DFT results

Si(111), with one H on each top Si atom, then modified (H replaced by I: 0.9 per nm²), recoil ejection of I from the surface, kick along the outward normal to the I atom, which has 1 I-Si bond to the surface and is outermost, 1.15 nm² cell at 0 K; r2SCAN molecular dynamics (remark: this method missed its lab check on differences between elements' cohesive energies; from the kinematics of one elastic head-on hit from behind, so not a sputtering threshold); min. He ion impact energy for threshold recoil 34.5 eV; min. Ne ion impact energy for threshold recoil 8.64 eV; min. Ar ion impact energy for threshold recoil 5.62 eV; min. Kr ion impact energy for threshold recoil 4.27 eV; min. Xe ion impact energy for threshold recoil 4.09 eV; electron energy at which the maximum energy transfer T_max equals the threshold recoil energy 198 keV
initially bare Cu(111), then modified (added F: 6.1 per nm²), recoil ejection of Cu from the surface, kick along the outward normal to the Cu atom, which has 9 Cu-Cu and 1 Cu-F bonds to the surface and lies 1.44 Å below the highest atom, 0.66 nm² cell at 0 K; r2SCAN molecular dynamics (remark: this method missed its lab check on differences between elements' cohesive energies; may be off, as the trajectory didn't conserve energy well; it probably has to squeeze past another atom; from the kinematics of one elastic head-on hit from behind, so not a sputtering threshold); min. He ion impact energy for threshold recoil 25.1 eV; min. Ne ion impact energy for threshold recoil 7.64 eV; min. Ar ion impact energy for threshold recoil 5.90 eV; min. Kr ion impact energy for threshold recoil 5.70 eV; min. Xe ion impact energy for threshold recoil 6.36 eV; electron energy at which the maximum energy transfer T_max equals the threshold recoil energy 142 keV
initially bare Mo(110), then modified (added F: 1.2 per nm²), recoil ejection of F from the surface, kick along the outward normal to the F atom, which has 3 F-Mo bonds to the surface and is outermost, 0.84 nm² cell at 0 K; r2SCAN molecular dynamics (remark: this method missed its lab check on differences between elements' cohesive energies; the fragment may still share charge with the slab where its flight was stopped; from the kinematics of one elastic head-on hit from behind, so not a sputtering threshold); min. He ion impact energy for threshold recoil 9.23 eV; min. Ne ion impact energy for threshold recoil 5.31 eV; min. Ar ion impact energy for threshold recoil 6.07 eV; min. Kr ion impact energy for threshold recoil 8.80 eV; min. Xe ion impact energy for threshold recoil 12.0 eV; electron energy at which the maximum energy transfer T_max equals the threshold recoil energy 44.0 keV
initially bare Al(110), then modified (added O: 6.7 per nm²), recoil ejection of Al from the surface, kick along the outward normal to the Al atom, which has 7 Al-Al and 4 Al-O bonds to the surface and lies 1.75 Å below the highest atom, 0.90 nm² cell at 0 K; r2SCAN molecular dynamics (remark: this method missed its lab check on differences between elements' cohesive energies; from the kinematics of one elastic head-on hit from behind, so not a sputtering threshold); min. He ion impact energy for threshold recoil 18.8 eV; min. Ne ion impact energy for threshold recoil 8.63 eV; min. Ar ion impact energy for threshold recoil 8.78 eV; min. Kr ion impact energy for threshold recoil 11.5 eV; min. Xe ion impact energy for threshold recoil 14.9 eV; electron energy at which the maximum energy transfer T_max equals the threshold recoil energy 95.1 keV
pristine (110) facet of NiAl, recoil ejection of Ni from the surface, kick along the outward normal to Ni, 4 Ni-Ni and 6 Ni-Al bonds to the surface, 0.17 Å below the highest atom, 0.92 nm² cell at 0 K; r2SCAN molecular dynamics (remark: not checked against measurements; from the kinematics of one elastic head-on hit from behind, so not a sputtering threshold); min. He ion impact energy for threshold recoil 25.4 eV; min. Ne ion impact energy for threshold recoil 7.96 eV; min. Ar ion impact energy for threshold recoil 6.29 eV; min. Kr ion impact energy for threshold recoil 6.26 eV; min. Xe ion impact energy for threshold recoil 7.10 eV; electron energy at which the maximum energy transfer T_max equals the threshold recoil energy 142 keV
initially bare Ge(100), with buckled dimers (p(2×2)), then modified (added HCl: 1.6 per nm²), recoil ejection of Cl from the surface, kick along the outward normal to the Cl atom, which has 1 Cl-Ge bond to the surface and is outermost, 1.28 nm² cell at 0 K; r2SCAN molecular dynamics (remark: this method missed its lab check on differences between elements' cohesive energies; from the kinematics of one elastic head-on hit from behind, so not a sputtering threshold); min. He ion impact energy for threshold recoil 10.8 eV; min. Ne ion impact energy for threshold recoil 4.27 eV; min. Ar ion impact energy for threshold recoil 3.96 eV; min. Kr ion impact energy for threshold recoil 4.72 eV; min. Xe ion impact energy for threshold recoil 5.89 eV; electron energy at which the maximum energy transfer T_max equals the threshold recoil energy 60.2 keV
rearranged form of amorphous SiO2 with free OH, then modified (added HCl: 0.7 per nm²), recoil ejection of Cl from the surface, kick along the outward normal to the Cl atom, which has 1 Cl-Si bond to the surface and lies 0.33 Å below the highest atom, 1.45 nm² cell at 0 K; r2SCAN molecular dynamics (remark: not checked against measurements; a learned potential made the glass; from the kinematics of one elastic head-on hit from behind, so not a sputtering threshold); min. He ion impact energy for threshold recoil 18.0 eV; min. Ne ion impact energy for threshold recoil 7.11 eV; min. Ar ion impact energy for threshold recoil 6.60 eV; min. Kr ion impact energy for threshold recoil 7.87 eV; min. Xe ion impact energy for threshold recoil 9.82 eV; electron energy at which the maximum energy transfer T_max equals the threshold recoil energy 97.0 keV
unpassivated a-Al2O3, recoil ejection of Al from the surface, momentum imparted along the outward normal to Al lying 1.23 Å below the uppermost atom and held to the surface by 4 Al-O bonds, 1.11 nm² surface cell at 0 K; r2SCAN molecular dynamics (remark: not checked against measurements; it probably comes clear as an ion, and the cost of making it neutral is counted; a learned potential made the glass; from the kinematics of one elastic head-on hit from behind, so not a sputtering threshold); min. He ion impact energy for threshold recoil 42.4 eV; min. Ne ion impact energy for threshold recoil 19.5 eV; min. Ar ion impact energy for threshold recoil 19.8 eV; min. Kr ion impact energy for threshold recoil 25.9 eV; min. Xe ion impact energy for threshold recoil 33.8 eV; electron energy at which the maximum energy transfer T_max equals the threshold recoil energy 197 keV
Si0.5Ge0.5(100)-(2×1) with one H per dimer atom plus 6.5 additional O per nm², recoil ejection of O from the surface, momentum imparted along the outward normal to O lying 1.21 Å below the uppermost atom and held to the surface by 2 O-Si bonds, 1.22 nm² surface cell at 0 K; r2SCAN molecular dynamics (remark: not checked against measurements; from the kinematics of one elastic head-on hit from behind, so not a sputtering threshold); min. He ion impact energy for threshold recoil 18.3 eV; min. Ne ion impact energy for threshold recoil 11.9 eV; min. Ar ion impact energy for threshold recoil 14.3 eV; min. Kr ion impact energy for threshold recoil 21.7 eV; min. Xe ion impact energy for threshold recoil 30.2 eV; electron energy at which the maximum energy transfer T_max equals the threshold recoil energy 79.2 keV
pristine (100) facet of MgO, recoil ejection of Mg from the surface, recoil of an Mg lying 0.04 Å below the topmost atom (5 Mg-O bonds to the surface) at 25° to the outward normal, random open azimuth, 1.41 nm² supercell at 0 K; r2SCAN molecular dynamics (remark: not checked against measurements; from the kinematics of one elastic head-on hit from behind, so not a sputtering threshold); min. He ion impact energy for threshold recoil 32.5 eV; min. Ne ion impact energy for threshold recoil 15.9 eV; min. Ar ion impact energy for threshold recoil 16.8 eV; min. Kr ion impact energy for threshold recoil 22.6 eV; min. Xe ion impact energy for threshold recoil 29.9 eV; electron energy at which the maximum energy transfer T_max equals the threshold recoil energy 152 keV